Computed values

At the BEEF-vdW level, Ir replacing Pb in pyrite-type PbO<sub>2</sub> (Pa-3) (substitution level 1/8) (remark: doubtful: the moment doesn't fit the electron count, so bands are partly filled on this k-mesh) shows a total spin moment per cell of 1.469 μB and a maximum site-projected spin moment of 0.842 μB. According to hybrid DFT (HSE06), the (110) surface of InNiSb (F-43m) (10.9 Å film) (remark: doubtful) has an E<sub>vac</sub> − E<sub>F</sub> of 4.49 eV. At the DFT (r2SCAN) level, a neutral Br-on-N antisite in Li<sub>5</sub>NBr<sub>2</sub> (Immm) (40-site supercell) shows an average outward displacement of the defect's nearest neighbors of 0.511 Å and a displacement d<sub>max</sub> of the most displaced host atom of 0.966 Å. At the optB88-vdW level, a Zn<sub>3</sub>S<sub>2</sub>Te(11-20) slab (P3m1) (t<sub>film</sub> = 7.9 Å) (remark: doubtful: it includes the strain energy of another functional's geometry) shows a surface formation energy of 0.44 J/m^2. At the hybrid DFT (HSE06) level, a neutral vacancy on the Si sublattice in HfSiC<sub>2</sub> (Pmc2<sub>1</sub>) (32-site supercell) shows a computed largest E<sub>g</sub> near the Fermi energy of 1.105 eV and a computed energy gap between occupied and unoccupied states of 1.105 eV. At the DFT-PBEsol level, the (110) surface of InGaAsSb (P4mm) (13.4 Å film) shows a DOS near E<sub>F</sub> (about ±0.2 eV) of 0.379 states/eV per atom. At the hybrid DFT (HSE06) level, a FePt<sub>5</sub>Zn<sub>4</sub>(110) slab (P4/mmm) (t<sub>film</sub> = 6.0 Å) shows a computed energy gap of 0.00 eV. According to DFT (r2SCAN), In replacing Ag in AgCuAl<sub>3</sub> (P-3m1) (substitution level 1/8) has a lattice parameter along the a axis of 4.222 Å, a unit cell dimension c of 10.66 Å, a ⟨d⟩ from the doped site to its 11 NNs of 2.923 Å and a change in average atomic volume of 2.215 %. At the WC level, a neutral Se self-interstitial in YTlSeTe (P-6m2) (supercell size: 32 atoms, reference: pure elements) (remark: doubtful: it includes the strain energy of another functional's geometry) shows an E<sub>f</sub> of 0.20 eV. At the DFT-PBEsol level, MnPt<sub>3</sub> (P6<sub>3</sub>/mmc) shows a DOS near E<sub>F</sub> (about ±0.4 eV) of 0.902 states/eV per atom, a spin polarization P close to the Fermi level of 37.46 % and a maximum site-projected spin moment of 3.702 μB. In experiments on MnPt3 (Cu3Au type, Pm-3m), the ordered moment is 3.64 μB (for Mn). At the OFR2 level, the (110) surface of CoGa2Al6 (Immm) (13.5 Å film) shows an E<sub>vac</sub> − E<sub>F</sub> of 4.20 eV. At the hybrid DFT (HSE06) level, Ba<sub>3</sub>Ge<sub>4</sub> (Immm) shows a computed energy gap of 0.00 eV. According to DFT (r2SCAN), a neutral vacancy on the N sublattice (next to 6 Sc) in YSc<sub>4</sub>AlN<sub>6</sub> (Pm) (24-site supercell) has an average outward displacement of the defect's nearest neighbors of 0.072 Å and a displacement d<sub>max</sub> of the most displaced host atom of 0.141 Å. At the r2SCAN+rVV10 level, the (111) surface of Ni6Zn2N (Fm-3m) (8.3 Å film) shows an E<sub>vac</sub> − E<sub>F</sub> of 5.44 eV. According to vdW-DF3-opt2, Cu<sub>5</sub>Sn (R32) has a mean atomic volume of 13.3 Å^3/atom. At the DFT (LDA) level, Ni<sub>3</sub>Si<sub>4</sub> (P-1) shows a DOS near E<sub>F</sub> (about ±0.4 eV) of 0.327 states/eV per atom.